Computed values

compound; system; functional; remark; log10 of the rate constant in s⁻¹ from the adsorbed state at 300 °C; log10 of the rate constant in s⁻¹ from the adsorbed state at 400 °C
SiO₂(101) surface (α-cristobalite) bearing 4.9 OH/nm² as single silanols; reaction Ni(CO)4 → Ni(CO)3* + CO (neutral ligand's displacement), 1.63 nm² cell; transition-state theory on r²SCAN+rVV10; not checked against measurements; 2.7; 4.4